Calculated properties

formula  symmetry  theory  formation energy [eV atom⁻¹]
NiRuTe4  P21/c  DFT (r2SCAN)  -0.26